Simulation summary

compound; space group; theory; result
rhombohedral La2Cu2Zn15; R-3m; DFT (r2SCAN); "ε2 at 3 eV excluding the intraband (Drude) term 11; ε2 at 5 eV excluding the intraband (Drude) term 6.6"
monoclinic Ag3CuF7; Cm; hybrid DFT (HSE06); calculated bandgap energy 0.09 eV
tetragonal Y2TaPd9; P4/mmm; DFT (r2SCAN); "yttrium 4d occupation number per atom 2.0; Y 4d-band center vs. EF (occupied states) -2.95 eV; tantalum 5d occupation number per atom 3.6; Ta 5d-band center vs. EF (occupied states) -3.57 eV; palladium 4d occupation number per atom 9.3; Pd 4d-band center vs. EF (occupied states) -3.13 eV"
rhombohedral La2PTe; R3m; r2SCAN+rVV10; "unscreened intraband plasma energy 2.65 eV; lowest of the three principal unscreened plasma energies 1.17 eV; lowest plasmon energy 14.55 eV; interband transition threshold 0.75 eV; solar absorptivity of the opaque material 68 %; visible transmittance T_vis at a film thickness of 10 nm 59 %"
orthorhombic SrMgZn2Ga; Imm2; DFT (r2SCAN); calculated bandgap energy 0.00 eV
trigonal CsNaTcBr6; P-31c; hybrid DFT (HSE06); calculated bandgap energy 3.00 eV
monoclinic BiSe2; C2/m; r2SCAN+rVV10; "electron effective mass along [010] 0.17 m_e; me* (2° from [100]) 0.21 m_e; electron effective mass at 2° from the normal to the ab plane 0.32 m_e"
cubic CrCoNiGa; F-43m; DFT (r2SCAN); "absorption cross section per particle volume (C_abs/V) for a small sphere immersed in water, 400 to 700 nm 12 μm²/μm³; absorption cross section per particle volume (C_abs/V) for a small sphere immersed in water, 700 to 1350 nm 3.5 μm²/μm³"
triclinic C9H10AsNO4; P-1; r2SCAN+rVV10 shifted to the HSE06 gap; "direct optical absorption onset E_onset at 1 μm⁻¹ 3.99 eV; calculated E_onset − Eg 0.01 eV; direct optical absorption onset E_onset at 10 μm⁻¹ 3.99 eV; direct absorption coefficient at 589 nm 0.00 per μm; maximum theoretical PV efficiency for a 0.5-micrometer-thick absorber (direct absorption only) 0.0 %"
monoclinic VPd2Pt6; C2/m; DFT (r2SCAN); DOS at EF 1.07 per eV per atom
orthorhombic Ba2Pd2Pt; Immm; DFT (r2SCAN); DOS at EF 0.23 per eV per atom
TlICl4; Fddd; r2SCAN+rVV10; splitting of the top two valence bands 0.29 eV
tetragonal CsK2Cd2Cl7; I4/mmm; r2SCAN+rVV10; calculated lowest direct bandgap 3.56 eV
hexagonal Y2FeIn3; P6_3/mmc; DFT (r2SCAN); "partial DOS of Y 4d states at EF per eV and Y atom 0.88; partial DOS of Fe 3d states at EF per eV and Fe atom 0.64; partial DOS of In 5s states at EF per eV and In atom 0.040; partial DOS of In 5p states at EF per eV and In atom 0.19"
tetragonal LaNiP; I4_1md; DFT (r2SCAN); "lightness in the CIE L*a*b* color space 73; redness (a*) -1; CIELAB b* 6; CIELAB chroma C* 6"
orthorhombic LiMg2In3; Cmmm; DFT (r2SCAN); "lightness in the CIE L*a*b* color space 87; redness (a*) -2; CIELAB b* -4; CIELAB chroma C* 5"